| formula | symmetry | case | method | remark | electron affinity [eV] |
|---|---|---|---|---|---|
| SrBeAsH | P3m1 | (11-20) surface, 9.9 Å film | DFT (r2SCAN) | - | 2.6 |
| Cu2ThBa2Se5(010) surface | C2/m | 6.3-Å-thick slab | DFT-PBEsol | - | 3.6 |
| SiS | Cmc2$_{1}$ | freestanding sheet, 4 layers thick | DFT (r2SCAN) | doubtful: the cells may differ in a second way, such as a distortion that only some of them made, so their differences needn't come from the stated change | 4.7 |
| Ga$_{2}$Fe$_{2}$S$_{5}$ | P-3m1 | freestanding sheet, 2 layers thick | hybrid DFT (HSE06) | not the ground state; doubtful: the cells may be in different spin or electronic states, so their differences needn't come from the stated change | 3.4 |